Simulation summary

PF₂* → PF* + F* on Ni/Si-terminated NiSi(111); optB88-vdW//rev-vdW-DF2 (remark: the same calculation in rev-vdW-DF2 missed its lab check; the surface itself rearranges); activation barrier relative to the adsorbed reactant: 0.47 eV
4H-SiC(0001) with single-bilayer steps and hydrogen passivation everywhere but the reaction site, reaction C2H2(g) → C2H2* (addition to dangling bonds; one C atom bonds to the bare site) at a bare C atom at a step's edge, H on an adjacent C, 2.62 nm² surface cell; transition-state theory on ωB97M-V//r²SCAN+rVV10 (remark: r2SCAN+rVV10 missed its lab check on barriers); log10(rate/s⁻¹) per free site from the gas at 1 Torr, 1100 °C: 2.5; log10(rate/s⁻¹) per free site from the gas at 1 Torr, 1350 °C: 2.7; log10(rate/s⁻¹) per free site from the gas at 1 Torr, 1600 °C: 2.9